Computed values

| compound | space group | theory | E_f [eV per atom] |
|---|---|---|---|
| Mg₂Pb₄Se₅Te | P3m1, #156 | r2SCAN+SOC | -0.68 |
| CoRh₂Ni₃Zn₆ | Immm, #71 | MACE-MPA-0 (machine-learned potential) | -0.26 |